First-principles data

(11-20) ScAlN2 surface [R-3m], 4.5 Å slab by WC -> ionization energy 3.44 eV
Al2NP [R3m], (11-20) surface, 3.4 Å film by PW91 -> ionization energy 5.77 eV
SnGe2SeTe2 [Cm], (010) surface, 4.2 Å film by HSE06@PBE -> ionization energy 4.68 eV
BiSc3Se2S4, sheet by DFT-LDA (remark: doubtful) -> ionization energy 6.96 eV
In2SeS [R3m], sheet, 2L by PBE+D3(BJ) (remark: doubtful) -> ionization energy 6.05 eV
(001) B1 RbF surface, 14.0 Å slab by HSE06@PBE -> ionization energy 7.46 eV
Pb2SeTe [C2/m], (100) surface, 21.7 Å film by DFT (PBEsol) -> ionization energy 4.07 eV
SrCaZn4P4 [C2/m], (010) surface, 4.0 Å film by r²SCAN+D3(BJ)-ATM -> ionization energy 4.42 eV
hexagonal diamond (C), (0001)-oriented surface, 6.2 Å slab, dangling bonds saturated with H by HSE06@PBE -> ionization energy 4.09 eV
BiSbS3, sheet by rSCAN (remark: doubtful) -> ionization energy 5.93 eV
Mg2SSe [P3m1], (11-20) surface, 10.3 Å film by DFT (PBEsol) -> ionization energy 6.10 eV
(010) SrSO3 surface [P21/m], 13.1 Å slab by vdW-DF2 -> ionization energy 6.29 eV
(110) NaLiSiH6 surface [F-43m], 10.0 Å slab by DFT (PBE) -> ionization energy 4.76 eV
BP [P63/mmc], sheet, 5L by DFT (PBE) -> ionization energy 5.07 eV
(11-20) Ca2SeTe surface [R-3m], 6.5 Å slab by DFT (PBE) -> ionization energy 4.04 eV
NaOH, sheet by revTPSS -> ionization energy 5.06 eV